| formula | symmetry | system | method | remark | result |
|---|---|---|---|---|---|
| ScVO2(SeO3)2 | P21/c | interstitial Sc, in the growth that favours it most | r²SCAN with HSE06 band edges | further charges may be stable | ΔHf (EF = E_VBM + Eg/2) 3.69 eV |
| ordered W0.5Mo0.5O3 | Amm2 | N_O center, reduced coordinates (0.5, 0.24, 0.34), position 4e | HSE06 hybrid DFT | further charges may be stable | E(3+/1-) - E_VBM 1.58 eV; E_CBM - E(3+/1-) 1.15 eV |
| Cd2Sn2SbP3 | C2 | C on P's site, site 2b at 0 0.77 0.5 | HSE06 hybrid DFT | - | E(0/1-) - E_VBM 0.03 eV; E_CBM - E(0/1-) 0.78 eV |
| alpha-quartz SiO2 | P3221 | C on O's site next to interstitial Li | HSE06 hybrid DFT | C_O–Li_i(+1) is lower with its parts further apart | pairing energy (C_O^× + Li_i^• -> (C_O-Li_i)^•, positive if bound) -0.20 eV |
| La2WO6 | Pmn21 | W on La's site, site 4b at 0.16 0.01 0.51 | r²SCAN with HSE06 band edges | further charges may be stable | number of unpaired spins in charge state +3 0.00; number of unpaired spins in charge state +2 1; number of unpaired spins in charge state +1 0.00 |
| HfRuIrGa(100) surface | F-43m | terminated by half a layer of RuIr, with HfGa beneath | r2SCAN meta-GGA | - | mean tensile surface stress (τ11 + τ22)/2 3.0 N/m |
| Li3TlTiS4 | P-43m | v_Tl center, growth conditions giving the lowest defect formation energy | r²SCAN+rVV10 with HSE06 band edges | further charges may be stable | ΔHf (EF = E_VBM + Eg/2) 0.50 eV |
| Cr1.5Mn0.5B | I4/mcm | random substitutional alloy | r2SCAN meta-GGA | - | V/N 9.3 A^3/atom |
| antimony telluride (Sb2Te3) | C2/m | Sb_Te center, 4i site at (0.43, 0, 0.14) | r²SCAN+rVV10 with HSE06 band edges | further charges may be stable | E(1+/1-) - E_VBM 0.37 eV; E_CBM - E(1+/1-) 0.15 eV |
| Fe0.25Zn0.75V2O4 | I41/a | random substitutional alloy | r²SCAN+U | - | mixing energy 1.3 meV atom⁻¹; ΔH_mix/[x(1 − x)] 0.049 eV per shared site; calculated density 5.08 g cm⁻³; relative excess volume V^E/V_Vegard 0.1 % |
| Ca2PdPtZn(011) surface | Imm2 | Zn-terminated, with Pt beneath | r2SCAN meta-GGA | - | work function φ 3.75 eV |
| In2RuI8 | C2/m | - | r²SCAN+rVV10 | - | theoretical smallest valence-to-conduction band separation at the same k-point 1.23 eV; theoretical Eg (with SOC) 1.14 eV |
| BaAu2S2 | I41/amd | (001) surface, ending in half a plane of Au over BaS2, from the bulk band edges | r²SCAN+rVV10 | - | E_vac − E_VBM 4.70 eV |
| rutile germanium dioxide | P42/mnm | Si_Ge–Ga_Ge center | HSE06 hybrid DFT | - | total magnetization for charge state q = +1 2 μ_B; total magnetization for charge state q = 0 1 μ_B; total magnetization for charge state q = -1 0 μ_B |
| ZnBeTe2 | Pmn21 | Al on Be's site, in the growth that favours it most | r²SCAN+rVV10 with HSE06 band edges | - | formation energy E_f of the defect with charge +1 for a Fermi level at the top of the valence band -0.59 eV; formation energy E_f of the defect with charge -1 for a Fermi level at the top of the valence band 3.29 eV |
| orthorhombic vanadium pentoxide | Pmmn | vanadium interstitial | r²SCAN+rVV10 with HSE06 band edges | further charges may be stable | number of unpaired spins in charge state +5 0.00; number of unpaired spins in charge state +4 1; number of unpaired spins in charge state +3 2; number of unpaired spins in charge state +2 3 |